First-principles data

| crystal | symmetry | system | theory | remark | result | measured |
|---|---|---|---|---|---|---|
| AgBiF4 | P4/mmm | - | SevenNet-l3i5 (machine-learned potential) | - | lowest optical phonon at the zone centre (negative if imaginary) 49.92 cm⁻¹ | - |
| NbRh<sub>3</sub>Ga<sub>2</sub> | P4/mmm | - | WC | - | density of states within about 0.2 eV of the Fermi level 0.345 states/eV per atom | - |
| LuAuGe | P6<sub>3</sub>mc | uniaxially strained by -2% along [1-100] | GGA-PBEsol | - | mean transverse strain 0.761 % | - |
| CdZn<sub>5</sub>STe<sub>3</sub>Se<sub>2</sub> | Cm | - | AM05 | - | volume 26 Å³/atom | - |
| NbSnSSe3 | P3m1 | - | HSE06+D3(BJ) | - | formation energy -0.7 eV/atom | - |
| YTaN<sub>2</sub> | R-3m | - | PET-OMAD-S (machine-learned potential) | - | lowest optical phonon at the zone centre (negative if imaginary) 138.5 cm⁻¹ | - |
| Ga<sub>2</sub>NSb | Pmc2<sub>1</sub> | 4 GPa | LDA | - | calculated band gap 0.0 eV | - |
| TiPdAuIn | F-43m | - | HSE | - | calculated band gap 0.0 eV | - |
| YGa<sub>2</sub>AlN<sub>4</sub> | I-4 | in the unit cell of ScGa<sub>2</sub>AlN<sub>4</sub> | GGA-PBEsol | - | lowest optical phonon at the zone centre (negative if imaginary) 179.7 cm⁻¹; mean electronic relative permittivity 6.126; long-wavelength refractive index (mean over directions) 2.475; birefringence (extraordinary less ordinary index) 0.034 | - |
| Ru<sub>2</sub>RhNiAl<sub>4</sub> | Pmm2 | uniaxially strained by -1% along [100] | GGA-PBEsol | - | electron-phonon coupling constant λ 0.097; electrons' mean free path at 300 K 34.61 nm | - |
| LaPtAsO<sub>6</sub> | P312 | in the unit cell of LaPtSbO<sub>6</sub> | r²SCAN | - | static dielectric constant 18 | - |
| Hf3Ru2Cu | P4/mmm | - | r²SCAN | - | resistivity times mean free path, ρλ (along c) 19.30 10⁻¹⁶ Ω m² | - |
| HfB | P2<sub>1</sub>/m | - | HSE | - | density of states within about 0.4 eV of the Fermi level 0.348 states/eV per atom | - |
| LiBaAlBi<sub>2</sub> | I-4m2 | - | r²SCAN | doubtful: the gap is so narrow that the bands may be inverted | electron effective mass 0.04 m_e | - |
| SrNiZnAl<sub>2</sub> | I4mm | in the unit cell of SrPtZnAl<sub>2</sub> | HSE | - | lowest optical phonon at the zone centre (negative if imaginary) 103.2 cm⁻¹ | - |
| ZrTaTi<sub>2</sub>Ge<sub>2</sub> | P4mm | - | GGA-PBEsol | - | density of states within about 0.2 eV of the Fermi level 0.708 states/eV per atom; shear modulus (Hill average) 73.57 GPa; Young's modulus (Hill average) 191.1 GPa; elastic constant C11 210.7 GPa; elastic constant C12 153.5 GPa; elastic constant C13 95.96 GPa | - |
| wurtzite MgTe | P63mc | - | LDA | - | calculated smallest direct gap 2.415 eV | band gap = 3.49 eV (β, wurtzite, direct) |
| CaIn<sub>4</sub>Bi<sub>2</sub> | C2/m | - | GGA-PBEsol | - | formation energy -0.2 eV/atom | - |
| In<sub>3</sub>GaB<sub>2</sub>Sb<sub>6</sub> | P3m1 | - | r²SCAN | - | lowest optical phonon at the zone centre (negative if imaginary) 25.67 cm⁻¹ | - |
| Rb<sub>2</sub>Zn<sub>2</sub>H<sub>4</sub>ClF | I4/mmm | - | rVV10 | without LO-TO splitting | highest zone-center phonon 856 cm-1 | - |
| D019 Fe<sub>3</sub>Ga | P6<sub>3</sub>/mmc | uniaxially strained by +0.8% along [0001] | HSE | doubtful | energy relative to the unstrained cell 0.777 meV/atom; uniaxial stress, positive in tension 2.080 GPa | - |
| scheelite-type YVO<sub>4</sub> | - | - | HSE06+BSE | - | binding energy of the lowest direct exciton 0.966 eV; energy of the lowest bright exciton 3.725 eV; refractive index at 589 nm with excitons 2.302 | YVO4 (zircon type, I41/amd): refractive index = 1.98 (at 589 nm, synthetic) |
| Sr4Br3ClI4 | P1 | - | HSE | - | calculated band gap 5.0 eV | - |
| TaNb<sub>2</sub>As<sub>5</sub> | Cmc2<sub>1</sub> | - | PET-OMat-S (machine-learned potential) | without LO-TO splitting | highest zone-center phonon 279 cm-1 | - |
| GaNbO<sub>4</sub> | I4<sub>1</sub>md | - | PET-MAD-S 1.6 (machine-learned potential) | - | shear modulus (Hill average) 97.11 GPa; Young's modulus (Hill average) 253.1 GPa; elastic constant C11 404.9 GPa; elastic constant C12 53.44 GPa; elastic constant C13 157.8 GPa; elastic constant C33 395.3 GPa | - |
| K<sub>2</sub>PtS<sub>2</sub> | Immm | biaxial ε<sub>∥</sub> = +3%, (010) plane | r²SCAN | - | calculated band gap 1.4 eV | - |
| B2CO | I-42d | at 5 GPa | AM05 | - | mean electronic relative permittivity 5.106; long-wavelength refractive index (mean over directions) 2.260; birefringence (extraordinary less ordinary index) 0.016 | - |
| LaNi2SbC | Cmcm | - | r²SCAN | - | density of states within about 0.2 eV of the Fermi level 0.741 states/eV per atom | - |
| Mg<sub>2</sub>V<sub>2</sub>I<sub>3</sub>Br<sub>5</sub> | Cm | - | r2SCAN+D3(BJ) | not the ground state | density 4.430 g/cm³; mean distance to the nearest neighbour 2.701 Å; lattice constant a 13.16 Å; lattice constant b 7.858 Å; lattice constant c 9.158 Å; β of the conventional cell 132.5 ° | - |
| W<sub>2</sub>RhCo | I4/mmm | - | GGA-PBEsol | - | lowest optical phonon at the zone centre (negative if imaginary) 139.5 cm⁻¹; resistivity from phonons at 300 K (in the basal plane) 7.465 μΩ cm; resistivity from phonons at 300 K (along c) 7.856 μΩ cm; electron-phonon coupling constant λ 0.306; electrons' mean free path at 300 K 11.62 nm | - |
| Hf<sub>5</sub>ZrRh<sub>4</sub>Cu<sub>2</sub> | I4/mmm | - | r²SCAN | - | formation energy -0.6 eV/atom | - |
| B<sub>12</sub>AsP | R3m | - | MVS | doubtful | hole mass (harmonic mean over directions) 0.630 m_e | - |